Simulation summary

Ru₂P on AlN(101̄0); r²SCAN; interface energy 2.18 J/m²
a-Si₂Ta₂O₉/InGaP₂ heterojunction; r²SCAN with hybrid band edges (remark: a learned potential made the glass; this method failed its lab check); electron barrier 1.655 eV; hole barrier 3.36 eV